Simulation summary

With PBEsol, we obtain for triclinic Sb4O7 (P-1, triclinic) a K0 of 52 GPa.

Calculations on rhombohedral Ca2Pt3Au (R-3m, rhombohedral) with PET-OMat-S (machine-learned potential) yield a K0 of 113 GPa.

With PBEsol, we obtain for orthorhombic TaCr2N (Cmmm, orthorhombic) a K0 of 281 GPa.

Calculations on ZrRuFeSi (F-43m) with PBEsol yield a K0 of 228 GPa.

With r²SCAN, we obtain for rhombohedral Al3Ga2As5 (R3m, rhombohedral) a K0 of 75 GPa.

Calculations on cubic Mg2Cu6B (Fm-3m, cubic) with HSE06 yield a K0 of 103 GPa.

With HSE06, we obtain for La3FeSn (P4mm) a K0 of 48 GPa.

Calculations on MgCd3S2Se2 (Fmm2) with PET-OMat-S (machine-learned potential) yield a K0 of 49 GPa.

Calculations on cubic Cs3OI (Pm-3m, cubic) with LDA yield a K0 of 21 GPa.

Calculations on tetragonal In2AlNAs2 (I-4m2, tetragonal) with HSE06 yield a K0 of 83 GPa.

Calculations on trigonal NaSnIrH6 (P3m1, trigonal) with PBEsol yield a K0 of 23 GPa.

Calculations on tetragonal NbNi2Al3 (P4/mmm, tetragonal) with GAM yield a K0 of 156 GPa.

With PBEsol, we obtain for monoclinic SrTiNb2O8 (C2/m, monoclinic) a K0 of 50 GPa.

With SevenNet-l3i5 (machine-learned potential), we obtain for cubic Ba2TlVO6 (Fm-3m, cubic) a K0 of 116 GPa.

Calculations on tetragonal HfTiAgCu (P4mm, tetragonal) with PET-OMat-S (machine-learned potential) yield a K0 of 115 GPa.

Calculations on tetragonal Mg5PdZn (P4/mmm, tetragonal) with HISS yield a K0 of 50 GPa.

Calculations on orthorhombic Ba3SrSn8 (Pmn21, orthorhombic) with PET-OMAD-S (machine-learned potential) yield a K0 of 24 GPa.

Calculations on trigonal Al4B2As3Sb3 (P3m1, trigonal) with PET-OMat-S (machine-learned potential) yield a K0 of 61 GPa.

With PET-MAD-S 1.6 (machine-learned potential), we obtain for V5MoSi2 (P-4m2) a K0 of 202 GPa.

Calculations on rhombohedral LiCdP (R-3m, rhombohedral) with PBEsol yield a K0 of 54 GPa.

With HSE06, we obtain for orthorhombic La3YC8 (Immm, orthorhombic) a K0 of 102 GPa.

With PBEsol, we obtain for tetragonal TaTiMoRh (P4mm, tetragonal) a K0 of 223 GPa.

Calculations on Hg5S3Te2 (R3m) with PET-OMAD-S (machine-learned potential) yield a K0 of 47 GPa.

Calculations on rhombohedral Ga4BAs4Sb (R3m, rhombohedral) with SevenNet-0 (machine-learned potential) yield a K0 of 59 GPa.

With PET-OMAD-S (machine-learned potential), we obtain for tetragonal MoSi (P4/nmm, tetragonal) a K0 of 209 GPa.

Calculations on tetragonal MgBeSi2As4 (I-4, tetragonal) with r²SCAN yield a K0 of 74 GPa.

Calculations on cubic Ti6IrBi (Pm-3, cubic) with HISS yield a K0 of 161 GPa.

Calculations on trigonal CsPbInCl6 (P312, trigonal) with AM05 yield a K0 of 12 GPa.

Calculations on monoclinic TaNb3BiN3 (Cm, monoclinic) with PBEsol yield a K0 of 137 GPa.

Calculations on TiPtAl2 (P4/mmm) with PET-OMAD-S (machine-learned potential) yield a K0 of 145 GPa.

With PBEsol, we obtain for BaSr2Ca3Si2Cl4 (C2) (remark: doubtful: it relaxed to a cell whose proportions differ from the given one's by over 8%) a K0 of 26 GPa.

With PET-MAD-S 1.6 (machine-learned potential), we obtain for RbLiGeF6 (P312) a K0 of 31 GPa.